According to DFT (PBE), an Au-for-Cd substitution in ordered Cd$_{0.5}$Mg$_{0.5}$Cl$_{2}$ (space group I-4) (1 in 5) has a net magnetic moment of the simulation cell (spin only) of 0.999 Bohr magnetons and a highest spin magnetic moment among all atomic sites of 0.417 Bohr magnetons.

At the DFT-LDA level, a neutral vacancy on the In sublattice in ordered YSc$_{0.5}$In$_{0.5}$N$_{2}$ (space group I4/mmm) (32-atom cell) (remark: doubtful) shows a net magnetic moment of the simulation cell (spin only) of 0.000 Bohr magnetons and a highest spin magnetic moment among all atomic sites of 0.000 Bohr magnetons.

At the DFT (PBE) level, a Fe-for-Mg substitution in ordered Mg$_{0.5}$Zn$_{0.5}$Se (space group P-4m2) (25% Fe) shows a net magnetic moment of the simulation cell (spin only) of 4 Bohr magnetons and a highest spin magnetic moment among all atomic sites of 3.307 Bohr magnetons.

At the mBJ level, a Cd-for-Al substitution in delafossite CuAlO$_{2}$ (space group R-3m) (1 in 7) shows a net magnetic moment of the simulation cell (spin only) of 1 Bohr magnetons and a highest spin magnetic moment among all atomic sites of 0.182 Bohr magnetons.

According to DFT (PBE), a neutral Nb-on-Li antisite (site 1 of 2) in ordered LiTa$_{0.5}$Nb$_{0.5}$O$_{3}$ (space group R3) (40-atom cell) (remark: doubtful: the moment doesn't fit the electron count, so bands are partly filled on this k-mesh) has a net magnetic moment of the simulation cell (spin only) of 1.851 Bohr magnetons and a highest spin magnetic moment among all atomic sites of 0.608 Bohr magnetons.

At the DFT (PBEsol) level, a neutral vacancy on the Mg sublattice (4-fold site) in Mg$_{3}$H$_{2}$Cl$_{4}$ (space group I4/mmm) (36-atom cell) shows a net magnetic moment of the simulation cell (spin only) of 1.998 Bohr magnetons and a highest spin magnetic moment among all atomic sites of 0.103 Bohr magnetons.

At the DFT (PBE) level, a neutral Al-on-P antisite (site 2 of 3) in Al4P3As (space group R3m) (32-atom cell) (remark: doubtful) shows a net magnetic moment of the simulation cell (spin only) of 0.218 Bohr magnetons and a highest spin magnetic moment among all atomic sites of 0.022 Bohr magnetons.

According to DFT (PBEsol), a N-for-O substitution (6-fold site) in A-type Y$_{2}$O$_{3}$ (5.56% N) has a net magnetic moment of the simulation cell (spin only) of 1 Bohr magnetons and a highest spin magnetic moment among all atomic sites of 0.688 Bohr magnetons.

According to r2SCAN meta-GGA, Cl substituting for S (site 4 of 4) in HfTiS4 (space group Pc) (1 in 16) has a net magnetic moment of the simulation cell (spin only) of 1 Bohr magnetons and a highest spin magnetic moment among all atomic sites of 0.742 Bohr magnetons.

At the DFT (PBEsol) level, a neutral vacancy on the Zr sublattice in ZrSiO$_{4}$ (space group I4$_{1}$/amd) (36-atom cell) (remark: doubtful) shows a net magnetic moment of the simulation cell (spin only) of 4 Bohr magnetons and a highest spin magnetic moment among all atomic sites of 0.460 Bohr magnetons.

At the DFT (PBEsol) level, a neutral vacancy on the Fe sublattice in rhombohedral BiFeO$_{3}$ (30-atom cell) shows a net magnetic moment of the simulation cell (spin only) of 0.003 Bohr magnetons and a highest spin magnetic moment among all atomic sites of 3.729 Bohr magnetons.

At the r²SCAN+D4 level, a neutral vacancy on the As sublattice in zincblende InAs (space group F-43m) (32-atom cell) (remark: doubtful) shows a net magnetic moment of the simulation cell (spin only) of 0.991 Bohr magnetons.

According to DFT (PBEsol), neutral interstitial As in ordered Ga$_{0.5}$Al$_{0.5}$P$_{0.5}$As$_{0.5}$ (space group P3m1) (36-atom cell) (remark: doubtful) has a net magnetic moment of the simulation cell (spin only) of 0.157 Bohr magnetons and a highest spin magnetic moment among all atomic sites of 0.029 Bohr magnetons.

According to DFT (PBEsol), a Sn-for-P substitution in cristobalite-like BPO$_{4}$ (1 in 5) has a net magnetic moment of the simulation cell (spin only) of 1 Bohr magnetons and a highest spin magnetic moment among all atomic sites of 0.099 Bohr magnetons.

At the r2SCAN meta-GGA level, a neutral vacancy on the N sublattice (next to 1 Ge and 2 Si) in ordered Ge$_{0.5}$Si$_{2.5}$N$_{4}$ (space group I-4) (28-atom cell) shows a net magnetic moment of the simulation cell (spin only) of 0.999 Bohr magnetons and a highest spin magnetic moment among all atomic sites of 0.176 Bohr magnetons.

According to PBE+D3(BJ), a Ga-for-Sn substitution (next to 6 S) in ordered SnS$_{1.75}$Se$_{0.25}$ (space group R3m) (1 in 8) (remark: doubtful) has a net magnetic moment of the simulation cell (spin only) of 0.360 Bohr magnetons and a highest spin magnetic moment among all atomic sites of 0.036 Bohr magnetons.

At the HSE06 hybrid DFT level, Sb substituting for Se in Mg2SnZn3S3Se3 (space group P31m) (1 in 9) (remark: doubtful) shows a net magnetic moment of the simulation cell (spin only) of 1 Bohr magnetons.

At the DFT (PBE) level, a W-for-Ta substitution in ilmenite-type LiTaO$_{3}$ (space group R-3) (25% W) shows a net magnetic moment of the simulation cell (spin only) of 0.998 Bohr magnetons and a highest spin magnetic moment among all atomic sites of 0.648 Bohr magnetons.

According to DFT (PBEsol), a neutral vacancy on the P sublattice in CsSbP$_{2}$O$_{8}$ (space group P-3) (36-atom cell) has a net magnetic moment of the simulation cell (spin only) of 1 Bohr magnetons and a highest spin magnetic moment among all atomic sites of 0.441 Bohr magnetons.

At the DFT (PBEsol) level, Mo substituting for Al (site 2 of 2) in Al2InGaO6 (space group R3) (1 in 8) shows a net magnetic moment of the simulation cell (spin only) of 2.996 Bohr magnetons and a highest spin magnetic moment among all atomic sites of 1.551 Bohr magnetons.

At the PBE+D3(BJ) level, a Sc-for-Mo substitution (site 2 of 4) in ordered MoSe$_{0.75}$S$_{1.25}$ (space group Cm) (12.5% Sc) (remark: doubtful: the moment doesn't fit the electron count, so bands are partly filled on this k-mesh) shows a net magnetic moment of the simulation cell (spin only) of 2.053 Bohr magnetons and a highest spin magnetic moment among all atomic sites of 0.378 Bohr magnetons.

According to DFT (PBE), Hg substituting for Al in CsAlO2 (space group I41/amd) (under -1% of biaxial strain in the (001) plane, 1 in 8) has a net magnetic moment of the simulation cell (spin only) of 1 Bohr magnetons and a highest spin magnetic moment among all atomic sites of 0.162 Bohr magnetons.

At the r2SCAN meta-GGA level, a Cd-for-Sc substitution in ScSbO$_{4}$ (space group I-4) (1 in 8) shows a net magnetic moment of the simulation cell (spin only) of 1 Bohr magnetons and a highest spin magnetic moment among all atomic sites of 0.172 Bohr magnetons.

At the DFT-LDA level, a Co-for-Cr substitution in O3-type NaCrS$_{2}$ (1 in 7) shows a net magnetic moment of the simulation cell (spin only) of 18 Bohr magnetons and a highest spin magnetic moment among all atomic sites of 3.186 Bohr magnetons.